We ran ωB97X-D3(BJ) on gaseous MoCp2H2⁻ (doublet, anion of: bis(cyclopentadienyl)dihydridomolybdenum) (remark: the ion is at best metastable) and found that its H-Mo-H bond angle is 73 degrees.